zinc-blende Si0.5Ge0.5, B interstitial, an ordered alloy, charge -1, Cs symmetry, local vibrational mode: the 2nd highest of 5 found about its light atoms / r2SCAN (remark: the defect has a further local mode, which wasn't calculated; may depend on the cell's size and k-points) / share of the mode's kinetic energy (on the defect's B): 0.80 / share of the mode's kinetic energy (on a Si 2.03 Å from the defect's B, the higher in share of 2 such): 0.10 / share of the mode's kinetic energy (on a Si 2.03 Å from the defect's B, the lower in share of 2 such): 0.10 / angle of the motion from a ⟨110⟩ direction (for the defect's B): 0 degrees
SiO2/Si0.75Ge0.25(001) stack with the Si0.75Ge0.25 coherently strained to silicon, Si atom (bonded to 3 O at 1.63 to 1.65 Å and 1 Si at 2.47 Å; 1.4 Å from the defect's centre; 5.9 Å into the amorphous SiO2 from the interface) at an O vacancy (charge 0; 5.6 Å into the amorphous SiO2 from the interface) in a stack / PBEsol ΔSCF on HSE06 geometries (remark: atoms' shifts narrowly missed their lab check; one small model of the interface; the alloy is an ordered stand-in; the frozen core made Si's shifts 12% too large in test molecules; includes this model's interface dipole) / core-level Si 2p binding-energy shift (relative to the mean line inside the Si0.75Ge0.25 without the defect): 3.33 eV / initial-state part of the Si 2p shift (relative to the mean line inside the Si0.75Ge0.25 without the defect): 1.45 eV / final-state (screening) part of the Si 2p shift (relative to the mean line inside the Si0.75Ge0.25 without the defect): 1.88 eV
bare Rh(111), Se atom (bonded to 2 H, and to Rh of the surface) of intact adsorbed H2Se, coverage 1.01 per nm² / r²SCAN+rVV10 (remark: at best metastable, as a reacted form is lower) / bond length Se-H: 1.48 Å / bond length Se-Rh (to the surface): 2.40 Å / height above the adsorbate-free surface's top heavy atom: 2.5 Å
Ca-substituted polar orthorhombic HfO2 with Ca on 3.12% of cation sites and 1.56% of the O sites vacant to compensate it, epitaxially strained to the (111) plane of the polar phase at +2% biaxial strain, in its own lowest-energy orientation, single Hf31CaO63 SQS / r²SCAN+rVV10 / mean Bader charge of Ca: 1.58 e / mean Bader charge of Hf: 2.73 e / mean Bader charge of O: -1.37 e
TiO2 (anatase, 12 f.u.) with Ti partially replaced by 2 Mg and 4 Ta, most stable ordering identified (P-1), optimized at zero stress / r²SCAN+rVV10 (remark: not checked against measurements) / shortest lattice constant: 3.821 Å / middle lattice constant: 3.823 Å / longest lattice constant: 9.779 Å / volume per formula unit: 35.71 Å³ / largest displacement from an ideal site: 0.12 Å
gas-phase dissociation Sr(O2CH)⁺ → Sr + O2CH⁺ (rearranged) / ωB97M-V//ωB97X-D3(BJ) (remark: not checked against measurements) / dissociation energy at 0 K: 7.06 eV
a-SiO2 in the dried state (surface concentration of free OH: 1.4/nm²) with Si sites that are strained and exposed, reaction HfCp(NMe2)3 → Hf(C5H5)(NMe2)2* + NMe2* (opening one of the surface's Si-O bonds; HfCp(NMe2)3 = (cyclopentadienyl)tris(dimethylamido)hafnium), lateral cell area: 1.45 nm² / r²SCAN+rVV10 (remark: an unconfirmed saddle; one patch of a glass that a learned potential made; the slab has a lower form) / Hf-O distance at the transition state (a bond that the reaction forms): 2.36 Å / N-Si distance at the transition state (a bond that the reaction forms): 1.80 Å / Hf-N distance at the transition state (a bond that the reaction breaks): 2.44 Å / O-Si distance at the transition state (a bond that the reaction breaks): 2.16 Å / lower bound on the transition state's imaginary frequency: 87 cm-1
polar orthorhombic (Pca21) HfO2, (111) film, -2% biaxial strain, lowest-barrier unconstrained switching path found, 32 f.u. / r2SCAN (remark: not checked against measurements) / switching barrier: 29.5 meV per formula unit
aqueous conversion of [La(C6H5O7)(H2O)6] (tricapped trigonal prismatic, singlet, ligand bound by 3 carboxyl O, protonated at alcohol O) to [La(C6H5O7)(H2O)5] (dodecahedral, singlet, ligand bound by 1 alcohol OH and 2 carboxyl O, protonated at coordinated alcohol O), balanced by liquid water; ligand, in any protonation state: citrate / LC-ωPBE-D3(BJ)/SMD//B3LYP-D4 with no outer waters (remark: not checked against measurements) / standard Gibbs energy change at 25 °C: -23.6 kJ/mol
Si substitutional at the Sn site of freestanding single-layer 1T-SnSe2 / r²SCAN+rVV10 with spin–orbit coupling (remark: one charge is never the lowest in HSE06 (negative U); such values missed their lab check) / transition level above valence band (+2/+1): -0.03 eV / transition level below conduction band (+2/+1): 1.11 eV / transition level relative to the vacuum level (+2/+1): -6.32 eV / transition level above valence band (+1/0): -0.45 eV / transition level below conduction band (+1/0): 1.53 eV / transition level relative to the vacuum level (+1/0): -6.74 eV
cluster of 3 W atoms on the 2×1-reconstructed Si(100) surface with one H adsorbed on each dimer atom, most stable isomer identified, with any surface reaction / PBEsol (remark: the same calculation in r2SCAN+rVV10 missed its lab check; an atom lies within the surface; includes the cost of raising sunken adatoms to the surface; it reacts with the surface, and a lower structure may well be missing) / binding energy per atom against isolated adatoms (positive if bound): 1.46 eV
fcc-Ag0.75Mg0.25 random alloy / r2SCAN / lattice constant a: 4.130 Å / mean Ag-Ag bond length: 2.926 Å / mean Ag-Mg bond length: 2.894 Å / mean Mg-Mg bond length: 3.056 Å
gaseous GeMe(NMe2), name: (dimethylamido)(methyl)germanium / ωB97M-V//ωB97X-D3(BJ) / change in the cation's energy on relaxing from the neutral's geometry: -0.41 eV
4H-SiC (space group P63mc), B on Si's site next to interstitial H, 4H polytype, charge 0, C3v symmetry, atom: the defect's H, with 1 C as neighbours / r2SCAN / on-site force constant (stiffest axis, with all other atoms held): 32.8 eV/Å² / on-site force constant (middle axis, with all other atoms held): 1.43 eV/Å² / on-site force constant (softest axis, with all other atoms held): 1.41 eV/Å² / harmonic zero-point energy with H less that with D: 74 meV
CH3NH adsorbed on Al-terminated RuAl(100) / optB88-vdW//rev-vdW-DF2 (remark: the same calculation in rev-vdW-DF2 missed its lab check) / formation energy (against CH4(g), NH3(g) and H2(g)): -0.25 eV
Si–O bond cleavage in Si(OSiH3)2(OH)-OSiH3 (a cluster model of SiO2) by HF2⁻ in aqueous solution, 3 added explicit waters, c(etchant) = 1 mol/L, along the associative path / PBE0-D3(BJ)/SMD//B3LYP-D4 (remark: this method missed its lab check) / Gibbs energy of the product complex relative to the separated reactants (25 °C): 25.8 kJ/mol
substitutional F on the O site in amorphous In-Ga-O (In:Ga = 1:1), averaged over sites / DD-PBE0 (remark: a learned potential made the glass; not checked against measurements; the sites that gave a value needn't be typical) / reaction energy of filling the O vacancy (negative if favourable) (from ½F2, charge 0 when empty and +1 when filled, Fermi level at the conduction band minimum): -3.95 eV / reaction energy of filling the O vacancy (negative if favourable) (from ½F2, charge +2 when empty and +1 when filled, Fermi level at the conduction band minimum): -4.87 eV
isolated neutral Si–Nb atom pair, classical trajectories on the repulsive branch of the lowest potential curve found, at the stated c.m. energy / scalar-relativistic PBE0 (remark: not checked against measurements) / momentum-transfer cross section (at 100 eV): 3.79 Å² / momentum-transfer cross section (at 300 eV): 2.26 Å² / momentum-transfer cross section (at 1000 eV): 1.09 Å² / momentum-transfer cross section (at 3000 eV): 0.518 Å²
Mo2N (space group I41/amd), Ag migration by the vacancy mechanism, on Mo's site, paired with a vacancy of Mo / RPBE on r²SCAN geometries (remark: not checked against measurements; the host's order may not be its lowest; the perfect host can distort, which makes this less sure; the ideal crystal is unstable in this method; may not be converged with the cell's size) / solute-vacancy binding energy (positive if they attract): 0.45 eV
gas-phase dissociative ionization e⁻ + Ir(EtCp)(cod) → Ir(cod) + EtCp⁺ + 2 e⁻, cod: 1,5-cyclooctadiene / PBE0-D3(BJ)//ωB97X-D3(BJ) (remark: not checked against measurements; a ground state's spin is unsure) / thermochemical threshold energy at 0 K: 12.78 eV
β-Si3N4 (space group #176), vacancy on the N sublattice next to substitutional Al on the Si site, charge -1, spin 1/2, on the N site with 3 Si at a mean 1.73 Å, about Cs symmetry, nucleus: N with 3 Si at 1.72 to 1.76 Å, 1.76 Å from the atom with the most spin, mean of 2 alike / r²SCAN on HSE06 geometries (remark: in a test radical the isotropic part was over 25% off the all-electron value) / isotropic ¹⁴N hyperfine coupling a: 17.6 MHz / axial ¹⁴N hyperfine coupling b (A∥ = a + 2b): 2.16 MHz
an O vacancy near the interface of amorphous SiO2 on amorphous InGaZnO4 (model 2), 0.5 Å into the amorphous InGaZnO4 from interface 2, at a site bonded to 2 In + 1 Si / HSE06 (remark: one site in one model; one charge is only metastable; the glass itself may hold the carrier; the defect moves or rebonds away from this site; not converged with the cell's size; a lower structure may be missing; this method missed its lab check; includes rebonding) / mass-weighted displacement ΔQ between the charge states (+2/0): 28.9 amu^½ Å
tetragonal P42/nmc Hf0.5Zr0.5O2 with Ti substituting 6.25% of the cations, epitaxially strained to the (001) plane of the polar phase at -1% biaxial strain, in its own lowest-energy orientation, single Hf15Zr15Ti2O64 SQS / LDA (remark: the same calculation in r2SCAN+rVV10 missed its lab check; functionals disagree widely) / mean static permittivity (at fixed strain): 49.5 / static permittivity normal to the film (at fixed strain, with its fourfold axis in the film's plane): 68.4 / lowest principal static permittivity (at fixed strain): 19.7 / middle principal static permittivity (at fixed strain): 50.9 / highest principal static permittivity (at fixed strain): 77.8
rutile GeO2 (space group #136), substitutional W on the Ge site, most favourable atomic arrangement for each defect charge / HSE06 (remark: the supercell may bias an open shell's anisotropy; not checked against measurements) / slope of the formation energy with tensile biaxial strain in the (001) plane (charge 0): -80 meV/% / slope of the formation energy with tensile strain under uniaxial stress along [100] (charge 0): -22 meV/%